{"compound": "Cs2NaPO4", "space_group": "#11", "method": "DFT (r2SCAN)", "electron DOS effective mass [m₀]": 0.42, "300 K effective density of conduction-band states NC [per cm³]": 6.7e+18, "splitting between the lowest and second-lowest conduction bands [eV]": 0.43, "hole effective mass mh* [m₀]": 9.0, "m*_DOS,h [m₀]": 15, "valence-band effective DOS at room temperature [per cm³]": 1.5e+21}